At the LAK ΔSCF on r2SCAN geometries level, an In atom (with a share of the trapped electrons; neighbours O at 2.13, 2.16, 2.20 and 2.43 Å; nearest metal Zn at 2.80 Å; 2.62 Å from the defect) at interstitial H (charge -1; as a hydroxyl; nearest metals Zn at 2.3 Å, Zn at 2.4 Å, Ga at 2.6 Å, In at 2.6 Å and In at 3.0 Å) in amorphous In-Ga-Zn-O (In:Ga:Zn = 1:3:2) (remark: not checked against measurements; a learned potential made the glass; metals trap two of the electrons, and in HSE06 such forms are almost never as stable as charge +1; without the cell's charged background, about 0.2 eV higher per unit of positive charge) shows an In 3d BE shift vs. mean In BE of the defect-free film of -0.38 eV.
At the r2SCAN ΔSCF level, an In atom (neighbours O at 2.07, 2.08, 2.09 and 2.31 Å; H at 1.83 Å; nearest metal In at 3.28 Å; 1.83 Å from the defect) at an O vacancy holding one H (charge -1; as H on metal; the missing O was bonded to 3 In and 1 Ga; nearest metals Ga at 1.7 Å, In at 2.0 Å, In at 2.4 Å, In at 2.7 Å and In at 2.9 Å) in amorphous In-Ga-O with In:Ga = 1:1 (remark: not checked against measurements; a learned potential made the glass; the structure isn't a minimum in HSE06; it may ionize in a larger cell; metals trap two of the electrons, and in HSE06 such forms are almost never as stable as charge +1; without the cell's charged background, about 0.2 eV higher per unit of positive charge) shows an In 3d BE shift vs. mean In BE of the defect-free film of -0.13 eV.
According to r2SCAN ΔSCF, an In atom (neighbours O at 2.08, 2.12, 2.17, 2.20, 2.21 and 2.62 Å; nearest metal Ga at 3.13 Å; 2.52 Å from the defect) at an O vacancy (charge +2; the missing O was bonded to 3 In and 1 Ga; nearest metals In at 2.4 Å, Ga at 2.5 Å, In at 2.5 Å, In at 2.6 Å and Ga at 3.3 Å) in amorphous In-Ga-O with In:Ga = 2:1 (remark: not checked against measurements; a learned potential made the glass; includes a lasting rearrangement of the glass; without the cell's charged background, about 0.2 eV higher per unit of positive charge) has an In 3d BE shift vs. mean In BE of the defect-free film of 0.05 eV.
At the LAK ΔSCF on r2SCAN geometries level, an In atom (neighbours O at 2.12, 2.12, 2.14, 2.20, 2.25 and 2.38 Å; nearest metal In at 3.32 Å; 2.42 Å from the defect) at interstitial H (charge +1; as a hydroxyl; nearest metals In at 2.4 Å, In at 2.6 Å, In at 2.7 Å, In at 2.9 Å and In at 3.0 Å) in amorphous In2O3 (remark: not checked against measurements; a learned potential made the glass; without the cell's charged background, about 0.2 eV higher per unit of positive charge) shows an In 3d BE shift vs. mean In BE of the defect-free film of 0.09 eV.
According to HSE06 ΔSCF on r2SCAN geometries, an In atom (with a share of the trapped electrons; neighbours O at 2.12 and 2.40 Å; nearest metal Zn at 3.06 Å; 2.96 Å from the defect) at interstitial H (charge -1; as a hydroxyl; nearest metals Ga at 2.4 Å, Zn at 2.6 Å, In at 3.0 Å, Ga at 3.1 Å and Ga at 3.5 Å) in amorphous In-Ga-Zn-O (In:Ga:Zn = 1:2:1) (remark: not checked against measurements; a learned potential made the glass; it may ionize in a larger cell; metals trap two of the electrons, and in HSE06 such forms are almost never as stable as charge +1; without the cell's charged background, about 0.2 eV higher per unit of positive charge) has an In 3d BE shift vs. mean In BE of the defect-free film of -0.75 eV.
According to HSE06 ΔSCF on r2SCAN geometries, an In atom (neighbours O at 2.09, 2.12, 2.22 and 2.31 Å; H at 1.75 Å; nearest metal In at 3.13 Å; 1.75 Å from the defect) at an O vacancy holding two H (charge +2; as one H on metal and a hydroxyl; the missing O was bonded to 3 In and 1 Zn; nearest metals Zn at 1.7 Å, In at 2.0 Å, In at 2.6 Å, In at 3.0 Å and In at 3.6 Å) in amorphous In-Zn-O with In:Zn = 1:3 (remark: not checked against measurements; a learned potential made the glass; without the cell's charged background, about 0.2 eV higher per unit of positive charge) has an In 3d BE shift vs. mean In BE of the defect-free film of -0.03 eV.
According to PBEsol ΔSCF on HSE06 geometries, an In atom (bonded to 3 O at 2.30 to 2.34 Å; 2.8 Å from the defect's centre; 0.1 Å into the amorphous InGaZnO4 from the interface) at an O vacancy (charge 0; 1.9 Å into the amorphous HfO2 from the interface) in a stack of amorphous HfO2 on amorphous InGaZnO4 (remark: atoms' shifts narrowly missed their lab check; one small model of the interface; includes a wider rearrangement of the stack; atoms move off their sites; the carrier is trapped on other atoms nearby) has an In 3d chemical shift relative to the same atom in the absence of the defect of -0.95 eV, an In 3d initial-state shift referenced to the same atom without the defect of -0.46 eV and a final-state contribution to the In 3d core-level shift relative to the same atom without the defect of -0.49 eV.
At the HSE06 ΔSCF on r2SCAN geometries level, an In atom (neighbours O at 2.04, 2.09, 2.17, 2.21 and 2.27 Å; nearest metal Ga at 3.09 Å) in amorphous In-Ga-Zn-O (In:Ga:Zn = 2:3:1) (quenched structure 6, no defects) (remark: not checked against measurements; a learned potential made the glass) shows an In 3d BE shift vs. mean In BE of the defect-free film of 0.01 eV.
At the HSE06 ΔSCF on r2SCAN geometries level, a metal with a share of the trapped electrons at an O vacancy (charge 0) in amorphous In-Zn-O with In:Zn = 1:1 (remark: not checked against measurements; a learned potential made the glass; some sites may ionize in a larger cell; some sites aren't minima in HSE06; some sites include a lasting rearrangement of the glass) shows a mean shift in In 3d core-electron binding energy (ΔCEBE) across 26 sites where the atom is indium, measured from that element's average in the defect-free film of -0.26 eV, a minimum In 3d core-level shift (CLS) across 26 In sites, referenced to the mean In binding energy in the defect-free film of -0.78 eV, a shift in In 3d core-electron binding energy (ΔCEBE) from the In average of the film without defects, maximum of 26 indium sites of 0.19 eV, a 1σ spread of the In 3d core-level binding-energy shift over 26 sites where that atom is In of 0.26 eV, an In 3d ⟨ΔE_b⟩ over the 10 sites with bonds to 3 O (zero at the mean In binding energy of the film without defects) of -0.22 eV and an In 3d ⟨ΔE_b⟩ over the 10 sites with bonds to 4 O (zero at the mean In binding energy of the film without defects) of -0.24 eV.
At the r2SCAN ΔSCF level, an In atom (with a share of the trapped electrons; neighbours O at 2.11, 2.17, 2.24, 2.46 and 2.46 Å; nearest metal Ga at 2.56 Å; 2.75 Å from the defect) at interstitial H (charge -1; as a hydroxyl; nearest metals In at 2.4 Å, Ga at 2.5 Å, Ga at 2.7 Å, In at 2.8 Å and In at 2.8 Å) in amorphous In-Ga-Zn-O (In:Ga:Zn = 1:4:1) (remark: not checked against measurements; a learned potential made the glass; metals trap two of the electrons, and in HSE06 such forms are almost never as stable as charge +1; includes a lasting rearrangement of the glass; without the cell's charged background, about 0.2 eV higher per unit of positive charge) shows an In 3d BE shift vs. mean In BE of the defect-free film of -0.40 eV.
At the r2SCAN ΔSCF level, an In atom (neighbours O at 2.15, 2.17, 2.19, 2.26 and 2.42 Å; H at 1.86 Å; nearest metal In at 3.28 Å; 1.86 Å from the defect) at interstitial H (charge -1; as H on metal; nearest metals In at 1.9 Å, In at 2.0 Å, Zn at 2.7 Å, In at 2.9 Å and In at 3.5 Å) in amorphous In-Zn-O with In:Zn = 5:1 (remark: not checked against measurements; a learned potential made the glass; usually not the lowest form at this charge; includes a lasting rearrangement of the glass; without the cell's charged background, about 0.2 eV higher per unit of positive charge) shows an In 3d BE shift vs. mean In BE of the defect-free film of -0.18 eV.
At the HSE06 ΔSCF on r2SCAN geometries level, the metal atom (of those within 4 Å) whose 1s level changes most at interstitial H (charge +1) in amorphous In-Ga-O with In:Ga = 1:2 (remark: not checked against measurements; a learned potential made the glass; without the cell's charged background, about 0.2 eV higher per unit of positive charge; some sites aren't minima in HSE06; some sites include a lasting rearrangement of the glass) shows a mean shift in In 3d core-electron binding energy (ΔCEBE) across 11 sites where the atom is indium, measured from that element's average in the defect-free film of 0.11 eV, a minimum In 3d core-level shift (CLS) across 11 In sites, referenced to the mean In binding energy in the defect-free film of -0.23 eV, a shift in In 3d core-electron binding energy (ΔCEBE) from the In average of the film without defects, maximum of 11 indium sites of 0.58 eV, an In 3d ⟨ΔE_b⟩ over the 3 sites with bonds to 5 O (zero at the mean In binding energy of the film without defects) of 0.25 eV and an In 3d ⟨ΔE_b⟩ over the 7 sites with bonds to 6 O (zero at the mean In binding energy of the film without defects) of 0.01 eV.